Calculated properties

When TmH2 (Fm-3m) is measured, the formation enthalpy is -53.8 kcal/mol, or -0.778 eV/atom (from dissociation pressures).
Task: estimate the r2SCAN result for TmH2 (space group Fm-3m).
Answer: formation energy from the elements -0.8 eV/atom

Task: estimate the r2SCAN result for LaSn3As4 (space group R-3m).
Answer: formation energy from the elements -0.4 eV/atom

Q: What does r2SCAN+rVV10 give for InGaAs2 (indium gallium arsenide) (space group I-42d)?
A: The formation energy from the elements is -0.4 eV/atom.

Q: What does rev-vdW-DF2 give for LiMoOCl2F3 (space group P-1)?
A: The formation energy from the elements is -2.2 eV/atom.

Q: What does HSE06 give for Ba3LaInP4 (barium lanthanum indium phosphide) (space group P-43n)?
A: The formation energy from the elements is -1.1 eV/atom.

Q: What does r2SCAN give for PuNbO5 (space group C2/m)?
A: The formation energy from the elements is -2.9 eV/atom.

Q: What does HSE06+D3 give for AlS (aluminum sulfide) (space group P6_3/mmc)?
A: The formation energy from the elements is -1.0 eV/atom.

Task: estimate the r2SCAN+rVV10 result for Nb3As2Te2 (space group P-3m1).
Answer: formation energy from the elements -0.7 eV/atom

Q: What does r2SCAN give for the K-Na-Au compound K2NaAu2 (space group P4_2/mnm)?
A: The formation energy from the elements is -0.2 eV/atom.

Task: estimate the revTPSS result for the Ca-Mg-Ni compound Ca4MgNi (space group F-43m).
Answer: formation energy from the elements 0.0 eV/atom

Task: estimate the r2SCAN result for GdVO4 (space group I41/amd).
Answer: formation energy from the elements -3.3 eV/atom

Q: What does r2SCAN give for GeSi7O16 (space group P3_121)?
A: The formation energy from the elements is -2.9 eV/atom.

Task: estimate the PBEsol result for Ti3C2Cl (space group P-3m1).
Answer: formation energy from the elements -1.0 eV/atom

Task: estimate the r2SCAN result for Cs2Zn3Te4 (space group Ibam).
Answer: formation energy from the elements -0.9 eV/atom

Q: What does r2SCAN give for MnCrNbO6 (manganese chromium niobium oxide) (space group P312)?
A: The formation energy from the elements is -2.4 eV/atom.

Measurements on Sb (amorphous, IV explosive) find a formation enthalpy of 2.54 kcal/mol (298 K).
Q: What does optB86b-vdW give for A7 Sb?
A: The formation energy from the elements is 0.0 eV/atom.